| Formula | Space group | Case | Method | Remark | r2SCAN+U+V band gap [eV] |
|---|---|---|---|---|---|
| Cr1 O6 Tb1 Te1 | P3̄1c, trigonal | element: Cr | r2SCAN+U+V (U and V by linear response) | 4f levels left out | 4.22 |